First-principles data

DFT (PBEsol) predicts that MnAs [P63/mmc] (started as wurtzite) (remark: not the ground state; doubtful) has an average electron speed at the Fermi level of 3.400 10⁵ m/s.
DFT (PBE) predicts that Al2BiLaO6 [R32, no. 155] (-0.75% isotropic strain within the (0001) plane) has a strain component in the direction normal to (0001) of 0.367 %.